Q: What does PBEsol give for Nb2Zr2CO3 [Cmmm, #65]?
A: The average volume per atom is 11.4 Å³ per atom.

Task: estimate the PET-OMAD-S (machine-learned potential) result for chalcopyrite silver aluminum sulfide (+2.4% (001) biaxial strain).
Answer: total energy per atom referenced to zero strain 4.205 meV/atom and average in-plane stress (σxx + σyy)/2 (tensile > 0) 1.369 GPa

Task: estimate the r2SCAN result for MoTa4Nb3 [P4/mmm, #123].
Answer: calculated band-gap energy 0.00 eV

Task: estimate the LDA result for Sn2ZrO6 [P-31m, #162].
Answer: shear modulus (VRH average) 101.0 GPa, E_VRH 260.6 GPa, elastic stiffness c11 362.1 GPa, elastic stiffness c12 168.9 GPa and elastic stiffness c13 153.9 GPa